Crystal & Space group & Method & Result & experimental value \\
\hline
Bi$_2$LiO$_6$V & R3 & r2SCAN & ρ 7.63 g/cm3; energy above the lowest-energy combination of other phases 78 meV per atom; cohesive energy per atom 4.67 eV atom⁻¹ & - \\
TaAsP & C2/m & r2SCAN & ρ 9.31 g/cm3; energy above the lowest-energy combination of other phases 53 meV per atom; cohesive energy per atom 5.34 eV atom⁻¹; electronic DOS g(E$_F$) 0.03 per eV per atom & - \\
Ca$_3$InLaO$_4$ & I4mm & r2SCAN & ρ 4.99 g/cm3; energy above the lowest-energy combination of other phases 140 meV per atom; cohesive energy per atom 5.44 eV atom⁻¹; electronic DOS g(E$_F$) 0.09 per eV per atom & - \\
AsCaF$_2$Sc & P6$_3$mc & r2SCAN & ρ 3.86 g/cm3; energy above the lowest-energy combination of other phases 238 meV per atom; cohesive energy per atom 5.09 eV atom⁻¹ & - \\
NaNb$_2$RbSe$_4$ & P2$_1$/m & r²SCAN+rVV10 & ρ 5.68 g/cm3; energy above the lowest-energy combination of other phases 76 meV per atom; cohesive energy per atom 4.43 eV atom⁻¹; electronic DOS g(E$_F$) 0.26 per eV per atom & - \\
AcCsO$_4$Si & P2$_1$2$_1$2$_1$ & r2SCAN & ρ 6.61 g/cm3; energy above the lowest-energy combination of other phases 4 meV per atom; cohesive energy per atom 6.01 eV atom⁻¹ & - \\
BeHgSe$_2$ & I$\bar{4}$2d & r²SCAN+rVV10 & ρ 6.90 g/cm3; energy above the lowest-energy combination of other phases 31 meV per atom; cohesive energy per atom 3.06 eV atom⁻¹ & - \\
BeCl$_2$In & P$\bar{4}$m2 & r2SCAN & ρ 3.31 g/cm3; energy above the lowest-energy combination of other phases 101 meV per atom; cohesive energy per atom 3.34 eV atom⁻¹; electronic DOS g(E$_F$) 0.17 per eV per atom & - \\
CaNb2O6 & P-3 & r2SCAN & ρ 4.46 g/cm3; cohesive energy per atom 6.63 eV atom⁻¹ & CaNb2O6 (Pbcn): density = 4.72 g/cm³ \\
Y2Te3 & P2/m & rev-vdW-DF2 & ρ 5.43 g/cm3; energy above the lowest-energy combination of other phases 49 meV per atom & - \\
Bi$_2$Cd & P$\bar{3}$m1 & r²SCAN+rVV10 & ρ 9.62 g/cm3; cohesive energy per atom 2.05 eV atom⁻¹; electronic DOS g(E$_F$) 0.419 per eV per atom & - \\
F$_6$NNbO & R3 & r²SCAN+rVV10 & ρ 3.30 g/cm3; energy above the lowest-energy combination of other phases -46 meV per atom; cohesive energy per atom 4.65 eV atom⁻¹ & - \\